DFT results

DFT-r2SCAN run on SmOF in Pnma finished: electron Frohlich coupling = 3.65, electron polaron binding = 213 meV, electron polaron mass = 2.5 m_e, hole Frohlich coupling = 4.42, hole polaron binding = 262 meV, hole polaron mass = 5.2 m_e
r²SCAN+rVV10 and r²SCAN run on Sb2Si3O9 in P63/m finished: electron Frohlich coupling = 3.67, electron polaron binding = 276 meV, hole Frohlich coupling = 3.41, hole polaron binding = 256 meV, hole polaron mass = 3.8 m_e, mean longitudinal polar phonon = 71 meV